According to LDA, a 2D slab of HfSn<sub>3</sub>S<sub>8</sub> has a theoretical bandgap of 0.7 eV.